First-principles data

Calculations on C17H16N2O5 (space group Cc, #9) with r²SCAN+rVV10 yield a 2p orbital population per N atom (occupied states) of 2.5 and a band center ε_2p − E_VBM of occupied N states of -6.76 eV.
Calculations on RbCl4F (space group C2/c, #15) with r²SCAN+rVV10 yield a 4p orbital population per Rb atom (occupied states) of 6.0, a band center ε_4p − E_VBM of occupied Rb states of -8.42 eV, a 3p orbital population per Cl atom (occupied states) of 4.9, a band center ε_3p − E_VBM of occupied Cl states of -2.15 eV, a 2p orbital population per F atom (occupied states) of 5.6 and a band center ε_2p − E_VBM of occupied F states of -1.78 eV.
With r²SCAN, we obtain for LaCu4Au (space group F-43m, #216) a 5d orbital population per La atom (occupied states) of 2.9, an occupied La 5d band center relative to the Fermi level of -2.90 eV, a 4f orbital population per La atom (occupied states) of 0.2, an occupied La 4f band center relative to the Fermi level of -2.54 eV, a 3d orbital population per Cu atom (occupied states) of 9.7 and an occupied Cu 3d band center relative to the Fermi level of -2.99 eV.
Calculations on Ba2GdPuO6 (space group Fm-3m) with r²SCAN+U yield a 5p orbital population per Ba atom (occupied states) of 5.9, a band center ε_5p − E_VBM of occupied Ba states of -11.90 eV, a 5d orbital population per Gd atom (occupied states) of 1.3, a band center ε_5d − E_VBM of occupied Gd states of -2.81 eV, a 4f orbital population per Gd atom (occupied states) of 7.1 and a band center ε_4f − E_VBM of occupied Gd states of -2.08 eV.
Calculations on Zr2Ni3AgAl2 (space group P3m1, #156) with r²SCAN yield a 4d orbital population per Zr atom (occupied states) of 3.1, an occupied Zr 4d band center relative to the Fermi level of -2.34 eV, a 3d orbital population per Ni atom (occupied states) of 8.8, an occupied Ni 3d band center relative to the Fermi level of -2.14 eV, a 4d orbital population per Ag atom (occupied states) of 9.6 and an occupied Ag 4d band center relative to the Fermi level of -5.84 eV.
With r²SCAN, we obtain for Ba3Pt2ZrO9 (space group P6_3/mmc, #194) a 5p orbital population per Ba atom (occupied states) of 5.9, a band center ε_5p − E_VBM of occupied Ba states of -11.65 eV, a 5d orbital population per Pt atom (occupied states) of 7.6, a band center ε_5d − E_VBM of occupied Pt states of -3.97 eV, a 4d orbital population per Zr atom (occupied states) of 1.9 and a band center ε_4d − E_VBM of occupied Zr states of -3.96 eV.
Calculations on ZrMnGe2 (space group P4/nmm, #129) with r²SCAN yield a 4d orbital population per Zr atom (occupied states) of 3.2, an occupied Zr 4d band center relative to the Fermi level of -2.60 eV, a 3d orbital population per Mn atom (occupied states) of 5.6, an occupied Mn 3d band center relative to the Fermi level of -3.44 eV, a 4s orbital population per Ge atom (occupied states) of 1.4 and an occupied Ge 4s band center relative to the Fermi level of -8.98 eV.
Calculations on PbC4N6 (space group Pnma, #62) with r²SCAN yield a 6s orbital population per Pb atom (occupied states) of 1.9, a band center ε_6s − E_VBM of occupied Pb states of -5.42 eV, a 6p orbital population per Pb atom (occupied states) of 0.9, a band center ε_6p − E_VBM of occupied Pb states of -4.44 eV, a 2p orbital population per C atom (occupied states) of 2.1 and a band center ε_2p − E_VBM of occupied C states of -4.79 eV.
Calculations on YSc2B6 (space group P6/mmm, #191) with r²SCAN yield a 4d orbital population per Y atom (occupied states) of 2.1, an occupied Y 4d band center relative to the Fermi level of -3.31 eV, a 3d orbital population per Sc atom (occupied states) of 1.7, an occupied Sc 3d band center relative to the Fermi level of -2.39 eV, a 2p orbital population per B atom (occupied states) of 2.5 and an occupied B 2p band center relative to the Fermi level of -3.39 eV.
Calculations on KBiZnSe3 (space group P2_1/m, #11) with r²SCAN+rVV10 yield a 3p orbital population per K atom (occupied states) of 6.0, a band center ε_3p − E_VBM of occupied K states of -13.39 eV, a 6s orbital population per Bi atom (occupied states) of 2.0, a band center ε_6s − E_VBM of occupied Bi states of -9.85 eV, a 6p orbital population per Bi atom (occupied states) of 2.3 and a 3d orbital population per Zn atom (occupied states) of 10.
With r²SCAN, we obtain for Bi3GaO6 (space group Cmc2_1, #36) a 4p orbital population per Ga atom (occupied states) of 0.8, a band center ε_4p − E_VBM of occupied Ga states of -3.64 eV, a 2p orbital population per O atom (occupied states) of 5.0 and a band center ε_2p − E_VBM of occupied O states of -2.51 eV.
Calculations on BaSrMnTe3 (space group Pnma, #62) with r²SCAN+rVV10 yield a 5p orbital population per Te atom (occupied states) of 5.2 and a band center ε_5p − E_VBM of occupied Te states of -1.73 eV.